At the DFT-PBE level, NbScO4 (space group Cmmm) (+2.4% biaxial strain in the (010) plane) shows a lattice constant a of 6.854 Å, a lattice constant b of 6.828 Å, a lattice constant c of 3.204 Å, a density of 4.471 g/cm³, a mean distance to the nearest neighbour of 2.035 Å and a shortest distance from Nb to its first shell of neighbours of 1.992 Å. At the DFT-PBEsol level, CO2 (space group Ima2) (+1% biaxial strain in the (010) plane) shows a lattice constant a of 8.686 Å, a lattice constant b of 6.313 Å, a lattice constant c of 4.077 Å, a density of 2.615 g/cm³, a mean distance to the nearest neighbour of 1.390 Å and a shortest distance from C to its first shell of neighbours of 1.380 Å. Measurements on unstrained CO2 (dry ice, Pa-3) find a density of 1560 kg/m³. At the DFT-PBE level, MgSiN2 (space group P3m1) (at 3 GPa) shows a lattice constant a of 3.089 Å, a lattice constant c of 5.265 Å, a density of 3.069 g/cm³, a mean distance to the nearest neighbour of 1.785 Å and a mean distance from the Mg site to its 4 nearest neighbours of 2.003 Å. When MgSiN2 (Pna21) at ambient pressure is measured, the density is 3140 kg/m³, or 3.14 g/cm³ (ceramic, 300 K). At the DFT-PBEsol level, Al2CuPt (space group P2/m) (-1.5% biaxial strain in the (001) plane) shows a lattice constant a of 4.352 Å, a lattice constant b of 2.789 Å, a lattice constant c of 4.857 Å, a density of 9.415 g/cm³, a mean distance to the nearest neighbour of 2.584 Å and a shortest distance from Pt to its first shell of neighbours of 2.584 Å. According to PBE+D3(BJ), GeSi4C7 (space group P-6) has a lattice constant a of 5.218 Å, a lattice constant c of 6.585 Å, a density of 2.877 g/cm³ and a mean distance to the nearest neighbour of 1.672 Å. At the PBE+D3(BJ) level, BiVC2 (space group P63mc) (-2.4% biaxial strain in the (0001) plane) shows a lattice constant a of 3.268 Å, a lattice constant c of 13.85 Å, a density of 7.361 g/cm³, a mean distance to the nearest neighbour of 2.003 Å, a shortest distance from C to its first shell of neighbours of 1.909 Å and a longest distance from C to its first shell of neighbours of 1.932 Å. According to DFT-PBEsol, RbKAu2 (space group Fm-3m) (at 3 GPa) has a lattice constant a of 7.585 Å, a density of 7.892 g/cm³, a mean distance to the nearest neighbour of 3.284 Å, a shortest distance from K to its first shell of neighbours of 3.284 Å, a longest distance from K to its first shell of neighbours of 3.284 Å and a change in volume of -11.70 %. At the DFT-PBE level, MnMo3C3 (space group Cmcm) shows a lattice constant a of 2.854 Å, a lattice constant b of 9.699 Å and a lattice constant c of 10.61 Å. At the DFT-r2SCAN level, ordered Si0.25Ge1.75Mo (space group Pm) shows a lattice constant a of 6.321 Å, a lattice constant b of 3.439 Å, a lattice constant c of 8.565 Å, a density of 8.208 g/cm³, a mean distance to the nearest neighbour of 2.580 Å and a β of the conventional cell of 90.15 °. At the DFT-PBEsol level, Ge3Si3N8 (space group R3) (-1.5% biaxial strain in the (0001) plane) shows a lattice constant a of 9.231 Å, a lattice constant c of 5.800 Å, a density of 4.821 g/cm³, a mean distance to the nearest neighbour of 1.752 Å, a shortest distance from N to its first shell of neighbours of 1.725 Å and a longest distance from N to its first shell of neighbours of 1.847 Å. According to DFT-PBE, LaLuO3 (space group P3m1) has a lattice constant a of 3.764 Å, a lattice constant c of 5.996 Å, a density of 8.168 g/cm³ and a mean distance to the nearest neighbour of 2.279 Å. According to DFT-PBEsol, Mg2AsTe2 (space group P63/mmc) (at 3 GPa) has a lattice constant a of 3.875 Å, a lattice constant c of 17.87 Å, a density of 5.414 g/cm³, a mean distance to the nearest neighbour of 2.777 Å, a shortest distance from As to its first shell of neighbours of 2.687 Å and a longest distance from As to its first shell of neighbours of 2.687 Å.